Q: What does HSE06//r2SCAN+rVV10 give for β-Si3N4(0001) with 6.0 NH2 and 6.0 NH per nm² (remark: a thin slab's edges, which may be those of its other face)?
A: The EV relative to E_vac is -4.83 eV.

Q: What does dielectric-dependent range-separated hybrid r2SCAN give for free-standing monolayer SnS (puckered) (remark: such values missed their lab check)?
A: The absolute valence band edge energy on the vacuum scale is -5.67 eV.

Q: What does r2SCAN+rVV10 give for amorphous HfO2 with 6.7 OH per nm² (remark: one small patch, and a learned potential made the glass; a thin slab's edges, which may be those of its other face)?
A: The EV relative to E_vac is -5.68 eV and the E_CBM − E_vac is -1.40 eV.